Simulation summary

DFT (r2SCAN) predicts that CuGaGe2As4 (Pmn21) has a net spin moment of 0.00 μB per atom.

r²SCAN+rVV10 gives Ac<sub>2</sub>Te<sub>2</sub>Se (R-3m) a mass density of 6.43 g cm⁻³, a signed distance to the hull of all other phases (positive above) of 238 meV/atom and an atomisation energy per atom of 4.92 eV atom⁻¹.